Calculated properties

We ran DFT-r2SCAN on trigonal Zr$_{7}$N$_{6}$F$_{2}$ [P-3m1] and found that its net spin moment is 0.00 μB per atom.

When trigonal tantalum vanadium oxide Ta$_{2}$V$_{4}$O$_{9}$ [P-3c1] is calculated with DFT-r2SCAN, the net spin moment is 0.00 μB per atom.